- 14H-carborundum [P3m1]: DSH computed smallest direct gap 4.216 eV; vs measured: SiC (3C, F-43m): smallest direct gap = 6.0 eV (298 K)
- SrTa4O11 [P6322]: LDA computed smallest direct gap 3.629 eV
- carbon bisulfide [P42/mnm], under 4 GPa: HISS computed smallest direct gap 3.578 eV
- Sr2HfPtO6 [Fm-3m], under 10 GPa: mBJ computed smallest direct gap 2.978 eV